Simulation summary

We ran GGA-PBEsol on Cd1 Pb1 Sn2 Te4 [No. 10] (-2.4% uniaxial strain along [001]) and found that its energy relative to the unstrained cell is 2.447 meV/atom and its uniaxial stress, positive in tension is -1.040 GPa.